Calculated properties

At the DFT-r2SCAN level, rhombohedral Ga₂Ni₃SbO₈ in R3̄m, rhombohedral shows a maximum magnetic moment on an individual atom of 1.64 μB, a net magnetization of 0.00 T, a magnitude of the spin polarisation of the Fermi-level density of states of 0.00 % and a lowest energy among non-FM spin configurations, referenced to FM of -7 meV per magnetic atom.
At the DFT-r2SCAN level, NaY2Mg2AsS4 in C2/m shows a bulk modulus of 63 GPa.
According to anisotropic Eliashberg theory in r²SCAN, rhombohedral MoVTi₃C₅ in R3m, rhombohedral has a r2SCAN superconducting critical temperature from the anisotropic Eliashberg equations of 7.5 K.
At the HSE06 with spin-orbit coupling level, PbSnC4N2H16I6 in P1 shows a CBM spin splitting (HSE06) of 212 meV, a CBM k-linear spin-splitting strength (HSE06+SOC) of 2.19 eV Å, a HSE06 Rashba fraction of the CBM spin texture of 51 %, a HSE06 single-axis weight of the spin polarisation at the bottom of the conduction band of 75 %, an overall single-axis fraction of the CBM spin texture (HSE06) of 51 % and a ΔE_valley (VBM, HSE06) of 0.000 meV.
At the DFT-r2SCAN level, orthorhombic WBa₂O₅ in Pnma, orthorhombic shows a lattice contribution to the thermal conductivity along a at 300 K (Boltzmann transport, r2SCAN functional) of 1.16 W/mK, a lattice thermal conductivity along the b axis at 300 K (BTE, r2SCAN) of 2.27 W/mK, a c-axis κ_lat at 300 K from first-principles Boltzmann transport (r²SCAN) of 1.05 W/mK, a mean free path above which phonons carry half of the heat at 300 K (Boltzmann transport, r²SCAN) of 4.9 nm, an average lattice thermal conductivity κL at 300 K without isotope scattering (Boltzmann transport equation, r2SCAN) of 1.50 W/mK and a four-phonon contribution to the total scattering rate of heat-carrying phonons at 300 K (BTE, r2SCAN) of 10.0 %.
At the DFT-HSE06 level, monoclinic NbNaSiO₅ in P2₁/c, monoclinic shows a calculated Eg (direct) of 5.04 eV.
At the DFT-r2SCAN level, rhombohedral WHfMgO₆ in R3, rhombohedral shows a bulk modulus of 138 GPa.
At the DFT-r2SCAN level, the (10-14) surface of IrBO3 in R-3c shows an ionization energy of 5.65 eV.
At the a switching path (energies and Berry phases in r²SCAN+U) level, rhombohedral Fe₄BiAc₃O₁₂ in R3, rhombohedral shows a theoretical polarization switching field of 2.9 MV/cm.
At the DFT-r2SCAN level, SrV2O4 in P21/c shows a V/N of 11.2 A^3/atom.
At the DFT-r2SCAN level, monoclinic Tm₅AsS₅ in C2/m, monoclinic shows a shear modulus G of 55 GPa and a tensile modulus of 135 GPa.
At the DFT-r2SCAN level, monoclinic Al₂O₃ in C2/m, monoclinic shows a shear modulus G of 72 GPa and a tensile modulus of 192 GPa. Measurements on Al2O3 (phase not stated) find a shear modulus of 160 GPa (298 K) and a Young's modulus of 380 GPa (fiber).
According to r²SCAN+rVV10, tetragonal Al₅Mn₄Si₃ in P4mm, tetragonal has a V/N of 12.3 A^3/atom.
At the r²SCAN+rVV10 level, Cs2TlAs3P4 in Cc shows a calculated Eg (direct) of 1.58 eV.
At the Boltzmann equation in r²SCAN+rVV10 level, Cs3AlBi2 in P21/c shows a relative coherence contribution to the lattice thermal conductivity at 300 K (BTE, r2SCAN) of 57.70 %, a κL anisotropy (max/min) at 300 K from the r²SCAN phonon BTE of 1.23, a 300 K lattice thermal conductivity (LTC) in the lowest-κ direction from r2SCAN Boltzmann transport calculations of 0.16 W/mK, an average relative linewidth ⟨Γ/ω⟩ at 300 K from the r2SCAN phonon Boltzmann equation of 6.38 % and an average lattice thermal conductivity at 300 K (r2SCAN+rVV10) of 0.17 W/mK.
According to r²SCAN+rVV10, Sn3Te2Se in Pnma has a shear modulus G of 16 GPa and a tensile modulus of 39 GPa.
At the HSE06+D3 level, (Se2S2)(SO3F)2 in P-1 shows a calculated electronic band gap of 2.30 eV.
At the harmonic phonons in HSE06 (as a correction to r²SCAN's) level, MgPt3O6 in C2/m shows an average phonon frequency (HSE06) of 400 cm^-1, a zero-point vibrational energy calculated with HSE06 of 74.5 meV per atom, a minimum phonon frequency over cell-doubling q-points from HSE06 (negative values denote imaginary frequencies) of 42 cm^-1, a phonon ω_max (HSE06) of 684 cm^-1, a one-dimensional root-mean-square displacement of magnesium at 0 K (HSE06) of 0.0499 Å and an average Mg force constant calculated with the HSE06 hybrid functional of 191 N/m.
According to DFT-r2SCAN, tetragonal AlReGe in I4mm, tetragonal has a V/N of 14.2 A^3/atom.
At the a learned potential, at 300 K with vibrations, on a structure that the potential relaxed and DFT didn't level, orthorhombic MgB₂S₄ in Imma, orthorhombic shows a volume at 300 K from a machine-learned potential including vibrational effects of 18.23 A^3/atom.
At the r²SCAN+U level, monoclinic VOF in P2₁/m, monoclinic shows a bulk modulus of 116 GPa.
At the DFT-r2SCAN level, triclinic Ga₈Mg₃Se₉S₆ in P1, triclinic shows an E_f of -0.93 eV atom⁻¹.
At the HSE06+D3 level, As2SeS2 in C2/c (remark: with a line 82% as strong at 273 cm⁻¹) shows a HSE06 phonon frequency ω of the strongest Raman-active mode with 150 < ω < 450 cm⁻¹ of 363 cm^-1.
According to r²SCANh, orthorhombic Al₃GaLiP₃S₂ in Cmc2₁, orthorhombic has a calculated Eg (direct) of 3.01 eV, a bandgap calculated with spin–orbit coupling (SOC) of 2.96 eV, a density ρ of 2.58 g/cc and an energy relative to competing phases of 32 meV per atom.